Simulation summary

AlIO6Pb in P312, No. 149, at 600 K; DFT-r2SCAN; third-order anharmonic force in classically sampled thermal configurations as a percent of the harmonic force: 17; percentage of the inverse lifetime of heat-carrying phonons due to four-phonon collisions: 15; off-diagonal contribution to lattice thermal conductivity in percent: 12